Calculated properties

## amorphous In-Ga-Zn oxide (In:Ga:Zn = 3:2:1), O atom (neighbours Ga at 1.81 Å (which has 4 O), Ga at 1.86 Å (5 O), In at 2.35 Å (6 O); 2.6 Å from the defect) at interstitial H (charge -1; as H on metal; nearest metals In at 1.8 Å, In at 1.9 Å, In at 2.7 Å, In at 3.0 Å and Zn at 3.2 Å)
LAK ΔSCF on r2SCAN geometries results
remark: not checked against measurements; a learned potential made the glass; usually not the lowest form at this charge; without the cell's charged background, about 0.2 eV higher per unit of positive charge
O 1s XPS binding energy shift vs. the mean over O atoms in the defect-free film: -0.02 eV

## amorphous indium-gallium oxide (3:1 In:Ga), O atom (neighbours Ga at 1.85 Å (which has 4 O), In at 2.14 Å (5 O), In at 2.18 Å (5 O); 2.61 Å from the defect) at an O vacancy (charge 0; the missing O was bonded to 3 In and 1 Ga; nearest metals In at 1.5 Å, In at 2.4 Å, Ga at 2.5 Å, In at 2.6 Å and In at 2.8 Å)
LAK ΔSCF on r2SCAN geometries results
remark: not checked against measurements; a learned potential made the glass; it may ionize in a larger cell; includes a lasting rearrangement of the glass
O 1s XPS binding energy shift vs. the mean over O atoms in the defect-free film: 0.07 eV

## SiO2 on Si0.5Ge0.5(001) pseudomorphic to Si, O atom (bonded to 2 Si at 1.61 to 1.65 Å with an angle of 125°; 2.4 Å from the defect's centre; 3.6 Å into the amorphous SiO2 from the interface) at interstitial H (charge -1; 2.0 Å into the amorphous SiO2 from the interface) in a stack
r2SCAN ΔSCF on HSE06 geometries results
remark: atoms' shifts narrowly missed their lab check; one small model of the interface; the alloy is an ordered stand-in
O 1s binding energy shift with respect to the same atom without the defect: -0.61 eV

## hydroxylated hexagonal La2O3(0001), with 10.0 OH per nm², surface O atom (bonded to H and 2 La, and to Zn of the adsorbate; level with the adsorbate-free surface's top heavy atom; one of 3 alike) beside the adsorbed product of the step O-H* + ZnEt2 → O-ZnEt* + C2H6, coverage 0.83 per nm²
r2SCAN ΔSCF on r2SCAN+rVV10 geometries results
remark: its lab check passed, but had no case like this; one of several forms of this termination; the surface is metastable, as it has a lower form; the substrate's O line converged slowly; the product may have lower forms; a little less sure, as it converged slowly
XPS chemical shift of O 1s from the substrate component: 2.86 eV
O 1s final-state shift vs. the substrate line: 1.37 eV